UCuSn [P63/mmc], ε_biax = +3% in the (0001) plane; r²SCAN; DOS within ~0.2 eV of E_F: 0.877 states/eV per atom; spin polarisation of the electronic states near the Fermi level: 33.37 %; largest local spin magnetic moment μ_spin: 2.510 μB; E(ε) − E(0): 18.47 meV per atom; mean in-plane normal stress in the tension-positive convention: 4.843 GPa
SnZnO2 [P21/m], at 15 GPa; r²SCAN+rVV10 (remark: doubtful: the gap is so narrow that the bands may be crossed or inverted); theoretical E_g: 0.1 eV
LaAuOS [Cmme]; HSE06; theoretical E_g: 1.6 eV
MnPd2PtNi4 [P4/mmm]; HSE06; theoretical E_g: 0.0 eV
Ni2AuSn4 [R-3m], at 4 GPa; N12; theoretical E_g: 0.0 eV
BaAg2SiS3Se [P1]; MACE-MPA-0 (machine-learned potential); lowest zone-centre optic mode frequency (negative when imaginary): 36.97 cm-1
Sr3AsClBr2 [P4/mmm]; PET-OMat-S (machine-learned potential); enthalpy of formation: -2.0 eV atom⁻¹
GaAlSe3 [Cmc21], +1% uniaxial strain along [001]; HSE06+D3(BJ); theoretical E_g: 1.7 eV
Au6In5 [C2/m]; TM (remark: doubtful: it relaxed to a cell whose proportions differ from the given one's by over 8%); DOS within ~0.4 eV of E_F: 0.318 states/eV per atom
NiLu2S4 [Fd-3m]; WC (remark: not the ground state); total magnetic moment per atom: 0.2 μ_B/atom
Rb5RhSO2 [P4/mmm]; r²SCAN (remark: doubtful); conduction-band effective mass: 4.12 m₀
CrMn2Ir [Fm-3m]; PBEsol+DMFT; largest lasting magnetic moment of any d shell in the paramagnetic regime: 4.004 μB; largest instantaneous d-shell magnetic moment: 4.151 μB
NaSeO4 [P-1]; MACE-MPA-0+D3(BJ) (machine-learned potential); volume per atom: 14 Å³ per atom
Pt5Au [Cmmm]; TM; DOS within ~0.2 eV of E_F: 1.326 states/eV per atom
MgCu2GeSe4 [I-42m]; PET-MAD-S 1.6 (machine-learned potential); lowest zone-centre optic mode frequency (negative when imaginary): 57.72 cm-1
AgTeO3 [P21/m]; PBEsol (remark: doubtful); direction-averaged hole mass m_h (harmonic mean): 2.221 m₀
K2MgZrSe3S [C2/m], ordered, space group C2/m, 44% unlike pairs; SCAN+rVV10 (remark: doubtful: it includes the strain energy of another functional's geometry); enthalpy of formation: -1.6 eV atom⁻¹
Ca2Bi2S7 [Imma], constrained to the Sr2Bi2S7 lattice; r²SCAN (remark: doubtful); DOS within ~0.4 eV of E_F: 0.228 states/eV per atom
HfPd2In [P4/mmm], -0.75% uniaxial strain along [100]; HSEsol; theoretical E_g: 0.0 eV [experiment: unstrained HfPd2In (Heusler, Fm-3m): band gap 0 eV (a metal, no gap)]
LiLuNiPb [F-43m]; MS-B86bl; volume per atom: 17 Å³ per atom
Hf2VS2Se4 [P-3m1], -1.6% uniaxial strain parallel to [0001]; v2-sregTM; DOS within ~0.2 eV of E_F: 0.253 states/eV per atom; spin polarisation of the electronic states near the Fermi level: 77.73 %; largest local spin magnetic moment μ_spin: 1.292 μB
Sr2TeBr2 [R-3m]; HSE06+D3; bulk modulus K: 16 GPa
rock salt CdS, under biaxial strain of -4.5% in the (110) plane, other dimensions fixed; PBEsol; E(ε) − E(0): 55.20 meV per atom; mean in-plane normal stress in the tension-positive convention: -11.03 GPa
Sr2RuCuZn6 [C2/m]; HSE12s; theoretical E_g: 0.0 eV
C11H24Cl6Al2Te2 [P-1]; PBEsol+D3(BJ) (remark: doubtful); conduction-band effective mass: 4.86 m₀
C6H8O4 [P1], at 1 GPa; LDA; direction-averaged hole mass m_h (harmonic mean): 3.986 m₀
CaGa4O7 [C2/c], +2.4% uniaxial strain along [100], other dimensions held; r²SCAN; mean NN distance: 1.882 Å; minimum first-shell distance around Ca: 2.350 Å; longest Ca–neighbour distance in the first coordination sphere: 2.409 Å
NbTiPt2S8 [C2/m]; SevenNet-0 (machine-learned potential) (remark: doubtful: it includes the strain energy of another functional's geometry); enthalpy of formation: -0.7 eV atom⁻¹
Mg3CuO4 [Cmmm]; HSE06 (remark: doubtful: it includes the strain energy of another functional's geometry); enthalpy of formation: -2.2 eV atom⁻¹
Zn2Si2P3Sb [C2], constrained to the Zn2Si2P3As lattice; PBEsol; theoretical E_g: 0.6 eV
Ru2PtCu4Al3 [P3m1]; MACE-MPA-0 (machine-learned potential); lowest zone-centre optic mode frequency (negative when imaginary): 55.52 cm-1
V4CrMn [P4/mmm], under biaxial strain of +2.4% in the (100) plane, other dimensions fixed; TASK; theoretical E_g: 0.0 eV